Computed values

| Crystal | Symmetry | Method | Magnetic moment [μB/atom] |
|---|---|---|---|
| Rb2NaUI6 | P2_1/c, no. 14 | r²SCAN+U | 0.30 |
| NbVMoO6 | C2/c, no. 15 | r²SCAN+U | 0.44 |
| Ti2CoRhBi2 | Pm, no. 6 | r²SCAN | 0.00 |
| Sc3Co4Si4 | Immm, no. 71 | r²SCAN | 0.00 |
| La6Pt2AuN | P2_1/c, no. 14 | r²SCAN | 0.10 |
| TaVCo2 | P4/mmm | r²SCAN | 0.96 |
| Ti6TaSn3 | P2_1/m, no. 11 | r²SCAN | 0.06 |
| AgMnCl3 | R-3, no. 148 | r²SCAN+U | 0.00 |
| TiTaIn2 | P4/mmm, no. 123 | r²SCAN | 0.00 |
| WMnB | Pnma, no. 62 | r²SCAN | 0.64 |
| Y10Mg3Ni | P6_3/mmc, no. 194 | r²SCAN | 0.00 |
| Ag4Br3F2 | C2/c, no. 15 | r²SCAN | 0.00 |